With r2SCAN, we obtain for a neutral oxygen vacancy (V$_{\mathrm{O}}$) in Er$_2$Rh$_2$Th$_2$HfO$_{12}$ (C2/m, no. 12) (O-rich regime) a ΔE$_f$ of 3.4 eV.
With r2SCAN, we obtain for a neutral oxygen vacancy (V$_{\mathrm{O}}$) in KNa$_2$CuO$_2$ (I4mm, no. 107) (O-rich regime) a ΔE$_f$ of 4.7 eV.
Calculations on a neutral oxygen vacancy (V$_{\mathrm{O}}$) in Pb$_2$ZrTiO$_6$ (PZT 50/50) (P4mm, no. 99) (O-rich regime) with r2SCAN+U yield a ΔE$_f$ of 5.5 eV.
Calculations on a neutral niobium vacancy (V$_{\mathrm{Nb}}$) in NbPtGe (Pnma, no. 62) (Nb-rich regime) with r2SCAN yield a ΔE$_f$ of 1.0 eV.